Simulation summary

Within PBEsol on HSE06 geometries, Cd substituting for Ga neighboring Mn substituting for Ga in hexagonal GaN (charge +1, spin 1, about Cs symmetry, nucleus: Ga with 4 N at 1.92 to 2.02 Å, 3.19 Å from the atom with the most spin, mean of 2 alike) (remark: the isotropic part lacks core polarization) is found to have an A_iso(⁶⁹Ga) of 27.9 MHz and a b(⁶⁹Ga) (axial hf term, A∥ = a + 2b) of 2.50 MHz.